Calculated properties

a-InGaZnO4 (low density, 4.75 g/cc), O atom (bonded to 1 In and 2 Ga; 3.20 Å from the defect) at interstitial H (charge -1; as H on metal; nearest metals Ga at 1.5 Å, In at 3.0 Å, Ga at 3.2 Å, Ga at 3.4 Å and Ga at 3.5 Å) by HSE06 on r2SCAN geometries (remark: such values missed their lab check; a learned potential made the glass; usually not the lowest form at this charge) => ¹⁷O quadrupole coupling C_Q (eQV_zz/h) 5.21 MHz
InAs, B_In, electrically neutral by r²SCAN => distance of the boron atom from its nominal lattice position 0.01 Å
rutile SnO2, Ag_i by DD-RSH-CAM => nearest-neighbor Ag-O distance (charge state +3) 1.88 Å, nearest-neighbor Ag-O distance (charge state +2) 1.98 Å, nearest-neighbor Ag-O distance (charge state +1) 2.16 Å
NH2/NH-terminated β-Si3N4(0001) (6.0 NH2 nm⁻², 6.0 NH nm⁻²), loss peak (mostly the wag of NH2 bonded to two Si) in the infrared difference spectrum (after less before, reacting groups only, field normal to the surface, 20 cm-1 line width) of the step N-MoCl4* + NH3 → N-MoCl3(NH2)* + HCl (earlier: MoCl5 binds at N-H and loses Cl as HCl; one surface proton had also moved), 1.5 nm² per periodic cell by r2SCAN+rVV10 (remark: not checked against measurements; the product may have lower forms) => loss of infrared intensity per cell, expressed as that of a single line of equal height 8.5 km/mol